{"formula": "FeAlGe", "sg": "P4/nmm", "xc": "PBEsol", "elastic stiffness c33 [GPa]": 291.3, "elastic stiffness c44 [GPa]": 61.24, "Poisson's ratio (Voigt–Reuss–Hill average)": 0.269, "longitudinal sound velocity vl (polycrystalline) [km s⁻¹]": 6.335, "transverse elastic wave velocity in the polycrystal [km s⁻¹]": 3.563, "θD from elastic constants [K]": 490.1}
{"formula": "In2Ga2N3As", "sg": "P3m1", "xc": "PBEsol", "elastic stiffness c33 [GPa]": 214.5, "elastic stiffness c44 [GPa]": 35.98, "Poisson's ratio (Voigt–Reuss–Hill average)": 0.336, "longitudinal sound velocity vl (polycrystalline) [km s⁻¹]": 5.224, "transverse elastic wave velocity in the polycrystal [km s⁻¹]": 2.596, "θD from elastic constants [K]": 344.4}
{"formula": "TiNb2Ga2", "sg": "P4/mbm", "xc": "PBEsol", "elastic stiffness c33 [GPa]": 260.0, "elastic stiffness c44 [GPa]": 136.3, "Poisson's ratio (Voigt–Reuss–Hill average)": 0.238, "longitudinal sound velocity vl (polycrystalline) [km s⁻¹]": 6.327, "transverse elastic wave velocity in the polycrystal [km s⁻¹]": 3.709, "θD from elastic constants [K]": 483.4}
{"formula": "Sr2IrN2", "sg": "I4/mmm", "xc": "PBEsol", "elastic stiffness c33 [GPa]": 206.4, "elastic stiffness c44 [GPa]": 32.45, "Poisson's ratio (Voigt–Reuss–Hill average)": 0.267, "longitudinal sound velocity vl (polycrystalline) [km s⁻¹]": 4.360, "transverse elastic wave velocity in the polycrystal [km s⁻¹]": 2.458, "θD from elastic constants [K]": 307.8}
{"formula": "Sc3RuAl3Sn2", "sg": "P-62m", "xc": "PBEsol", "elastic stiffness c33 [GPa]": 162.4, "elastic stiffness c44 [GPa]": 77.05, "Poisson's ratio (Voigt–Reuss–Hill average)": 0.244, "longitudinal sound velocity vl (polycrystalline) [km s⁻¹]": 5.639, "transverse elastic wave velocity in the polycrystal [km s⁻¹]": 3.280, "θD from elastic constants [K]": 405.0}
{"formula": "Ca2AuGa", "sg": "P4/mmm", "xc": "r²SCAN", "elastic stiffness c33 [GPa]": 59.15, "elastic stiffness c44 [GPa]": 35.21, "Poisson's ratio (Voigt–Reuss–Hill average)": 0.282, "longitudinal sound velocity vl (polycrystalline) [km s⁻¹]": 3.653, "transverse elastic wave velocity in the polycrystal [km s⁻¹]": 2.012, "θD from elastic constants [K]": 231.5}
{"formula": "LaPdAuGe2", "sg": "P4/nmm", "xc": "PBEsol", "elastic stiffness c33 [GPa]": 164.2, "elastic stiffness c44 [GPa]": 53.49, "Poisson's ratio (Voigt–Reuss–Hill average)": 0.340, "longitudinal sound velocity vl (polycrystalline) [km s⁻¹]": 4.153, "transverse elastic wave velocity in the polycrystal [km s⁻¹]": 2.047, "θD from elastic constants [K]": 253.7}
{"formula": "MgSc3Fe2", "sg": "P4/mmm", "xc": "PBEsol", "elastic stiffness c33 [GPa]": 97.39, "elastic stiffness c44 [GPa]": 34.31, "Poisson's ratio (Voigt–Reuss–Hill average)": 0.304, "longitudinal sound velocity vl (polycrystalline) [km s⁻¹]": 5.419, "transverse elastic wave velocity in the polycrystal [km s⁻¹]": 2.877, "θD from elastic constants [K]": 369.9}